Computed values

Within B2GP-PLYP-D3(BJ)//ωB97X-D3(BJ), gaseous MnCp(CO)(CNMe)⁺ (sextet, cation of: carbonyl(cyclopentadienyl)(methyl isocyanide)manganese) (remark: a ground state's spin is unsure) is found to have an electronic energy of the quartet relative to the sextet of 0.07 eV.
the reaction Rh(acac)(cod)* → Rh(cod)* + acac* on Rh(211) precovered with 5.6 CH3 per nm² (1.78 nm² cell, acac: acetylacetonate, cod: 1,5-cyclooctadiene) was studied in harmonic transition-state theory on r2SCAN+rVV10//rev-vdW-DF2 (remark: the same calculation in rev-vdW-DF2 missed its lab check on clean surfaces' barriers; the barrier may be too high, as the path starts above the reactants' lowest state; DFT didn't follow the whole path; the slab's lower magnetic state isn't used; may be too fast, as any rise to the separated fragments isn't counted), where its log10 of the forward rate constant in s⁻¹ (200 °C) equals 8.4, its log10 of the forward rate constant in s⁻¹ (300 °C) equals 9.3, its log10 of the forward rate constant in s⁻¹ (400 °C) equals 10.0 and its log10 of the reaction probability per collision from the gas (300 °C, if the layer doesn't block it) equals 0.0.
Within HSE06-D3(BJ)//r2SCAN+rVV10, the etch step (*O)SiF(CH3)2 + HF(g) → *OH + SiF2(CH3)2(g) (HF breaking the last Si-O back bond) on α-cristobalite SiO2(101) with 4.9 single silanols per nm² (1.63 nm² cell) is found to have a lowest unoccupied level of the slab (after the step, with any gaseous product gone, relative to vacuum) of -1.44 eV.
one Cl atom on free-standing pristine monolayer 1H-MoS2 (where it lands) was studied in r2SCAN+rVV10, where its harmonic wavenumber of the guest with the sheet held still (highest mode) equals 165 cm-1.